Simulation summary

When the gas-phase dissociative electron attachment e⁻ + HfF(NMe2) → HfF + NMe2⁻ is calculated with B2GP-PLYP-D3(BJ)//ωB97X-D3(BJ) (remark: not checked against measurements), the reaction threshold energy from thermochemistry at 0 K is 3.56 eV.

We ran LDA on (Y, F) co-substituted perovskite SrTiO₃ (1 Y on Ti sites and 1 F on O sites per 8 formula units) (lowest arrangement found, stress-free, space group P1, pseudocubic axes a ≤ b ≤ c) (remark: not checked against measurements) and found that its unit cell parameter a is 3.899 Å, its b-axis lattice constant is 3.902 Å, its c lattice parameter is 3.916 Å, its volume per f.u. is 59.60 Å³, its mean interoctahedral B–X–B bond angle is 163.2 degrees and its max(abs(α − 90°), abs(β − 90°), abs(γ − 90°)) is 0.3 degrees.

We ran ωB97M-V//r2SCAN+rVV10 on the reaction Zr* + 4 F* + pyridine(g) → Zr vacancy + ZrF4(py)(g) (py = pyridine) at a top Zr atom (originally bonded to already come out onto the surface, 6.4 Å from its site, and has 6 F) on ZrO₂(1̄11) (monoclinic, fluorinated surface, 18.0 F/nm²) (in a rebuilt form of the surface, 1.33 nm² cell) (remark: not checked against measurements; the surface has many rebuilt forms, and lower ones may exist; the surface is metastable, as it has a lower form) and found that its ΔE_rxn per atom removed (overall reaction) is 1.41 eV.

When random vacancies on the Ir sublattice of iridium monosilicide (space group Pnma) (12.0 per 100 lattice sites, or 24% of the Ir sites) is calculated with GGA-PBEsol (remark: part may come from the host's own distortion; a cell changed shape, which a film might not allow), the root-mean-square displacement of atoms from their ideal lattice positions is 0.22 Å and the largest principal strain against the perfect crystal at equal volume (in any cell, uncertain by up to 2 points) is 5.9 %.

When the reaction N-H* + SiH2Cl2 → N-SiH2Cl* + HCl (first ligand exchange) on NH₂/H-terminated AlN(101̄0), with one NH₂ per surface Al and one H per surface N (0.93 nm² cell) is calculated with rev-vdW-DF2//r2SCAN+rVV10 (remark: r2SCAN+rVV10 missed its lab check on barriers; a barrierless path may exist; a higher saddle may lie on the way; the saddle may be that of another motion), the activation barrier relative to the adsorbed state is 1.23 eV, the transition state energy with respect to the isolated reactants is 0.36 eV, the E_a,rev (from an intermediate) is 1.46 eV and the overall activation energy, largest rise from any state to a later one, with desorption included is 1.23 eV.

We ran RPBE//rev-vdW-DF2 on NH₂ on Cp-precovered Ru(0001) (1.3 Cp/nm²) (1.59 nm² cell) (remark: the same calculation in rev-vdW-DF2 missed its lab check on clean surfaces) and found that its formation energy ΔE_f with respect to gaseous NH₃ and H₂ is -0.10 eV.

We ran PW6B95-D3(BJ)//ωB97X-D3(BJ) on the reactant adduct of the vapor-phase abstraction step ZnCl₂ + SiCl₃ → ZnCl + SiCl₄ (doublet) (remark: not checked against measurements) and found that its enthalpy relative to the separated reactants at 298 K is -24.8 kJ/mol.

When a Ga atom (neighbours O at 1.84, 1.86 and 1.87 Å; H at 1.57 Å; nearest metal Ga at 2.97 Å; 1.57 Å from the defect) at an O vacancy holding one H (charge -1; as H on metal; the missing O was bonded to 3 Ga; nearest metals Ga at 1.8 Å, Ga at 1.9 Å, Ga at 2.3 Å, Zn at 3.1 Å and Zn at 3.2 Å) in a-Ga-Zn-O (cation ratio Ga:Zn = 1:1) is calculated with r²SCAN (remark: such values missed their lab check; a learned potential made the glass; metals trap two of the electrons, and in HSE06 such forms are almost never as stable as charge +1), the NQCC C_Q for Ga-71 is -10.1 MHz and the quadrupolar asymmetry is 0.85.

When the reaction O-H* + SiPh(OMe)3 → O-SiPh(OMe)2* + MeOH (first ligand exchange) on amorphous SiO₂ with a surface OH concentration of 4.1 per nm² (1.45 nm² cell) is calculated with r2SCAN+rVV10 (remark: one patch of a glass that a learned potential made), the TS distance between the H and O atoms that become bonded is 1.15 Å, the TS distance between the Si and O atoms that become bonded is 2.08 Å, the TS bond length of the O–H bond that is cleaved is 1.27 Å, the TS bond length of the Si–O bond that is cleaved is 1.77 Å and the lower bound on the imaginary mode frequency at the first-order saddle point is 791 1/cm.

We ran r2SCAN on HSE06 geometries on a vacancy of Hf in monoclinic HfO2 (space group P21/c) (charge -1, spin 1/2, about C1 symmetry, nucleus: O with 1 O at 1.32 Å and 2 Hf at 2.17 to 2.36 Å, 1.32 Å from the atom with the most spin) (remark: the state is in doubt) and found that its C_Q(¹⁷O) is -13.9 MHz and its spin-up minus spin-down electron count in the atom's Voronoi cell is 0.311 electrons.

When an In atom (bonded to 5 O at 2.03 to 2.41 Å) in amorphous In-Ga-Zn oxide (In:Ga:Zn = 4:1:1) (defect-free, quenched sample 3) is calculated with r2SCAN with semicore states (remark: such values missed their lab check, which had only other elements; a learned potential made the glass), the ¹¹⁵In NQCC (C_Q) is -345 MHz.

We ran HSE06 (relaxed in HSE06) on interstitial O in amorphous In-Ga oxide (In:Ga = 1:5) (at a site where it rests at charge 0 as a peroxide ion, with O bonded to Ga at 1.94 Å, Ga at 1.95 Å, and O bonded to Ga at 1.94 Å, Fermi level at the conduction band minimum, against ½O2) (remark: a learned potential made the glass; not checked against measurements, and a related check on crystals missed; one site in one model) and found that its defect formation energy E^f[X^q] for q = 0 is 1.16 eV and its defect formation energy E^f[X^q] for q = -1 is 0.36 eV.

We ran PBEsol on r2SCAN+rVV10 geometries on perovskite SrSnO3 ((111) film at +2% biaxial strain, space group P21/c, pseudocubic axes a ≤ b ≤ c) (remark: this method missed its lab check) and found that its electronic contribution to the permittivity along a is 4.57, its ion-clamped dielectric constant along b is 4.57 and its high-frequency relative permittivity parallel to the c axis is 4.56.

We ran r²SCAN on fluorine incorporated in place of oxygen in a low-density amorphous InGaZnO₄ network (mass density 5.53 g/cm³) (at an O site originally bonded to Ga at 1.81 Å, Ga at 1.90 Å, In at 2.14 Å) (remark: a learned potential made the glass; not checked against measurements; one site in one model) and found that its energy of reaction of ½F₂ with the oxygen vacancy of charge 0 to give a filled site of charge +1 (Fermi level at the bottom of the conduction band, negative if energetically favourable) is -4.92 eV and its energy of reaction of ½F₂ with the oxygen vacancy of charge +2 to give a filled site of charge +1 (Fermi level at the bottom of the conduction band, negative if energetically favourable) is -4.22 eV.

When a Ti atom (bonded to 1 C at 2.20 Å, 2 O at 2.21 to 2.51 Å and 2 Al at 2.64 to 2.93 Å; 0.3 Å outside the electrode's outer plane) in a stack of m-HfO₂(001) between two Ti₃AlC(001) contacts is calculated with r²SCAN (remark: one small model of the interface; the stack's own moments are left out), the ground-state Bader charge of Ti is 1.19 e.

We ran ωB97M-V//ωB97X-D3(BJ) on the gas-phase dissociation W(OMe) → W + OCH3 (remark: not checked against measurements; includes a large, rough spin-orbit shift; a ground state's spin is unsure) and found that its BDE at 0 K is 4.12 eV.